DFT results

We ran DFT-PBEsol on Au2HgGeS4 (Pmn21) and found that its enthalpy of formation is -0.13 eV per atom.

We ran r²SCAN+rVV10 on ordered K0.5Na0.5TaO3 (Amm2, No. 38) and found that its enthalpy of formation is -2.98 eV per atom.

We ran DFT (r2SCAN) on WCo4Al (F-43m, No. 216) (remark: doubtful) and found that its enthalpy of formation is 0.04 eV per atom.

When Mo3CoNi2Si3 (P3m1) is calculated with MACE-MPA-0 (machine-learned potential), the enthalpy of formation is 0.03 eV per atom.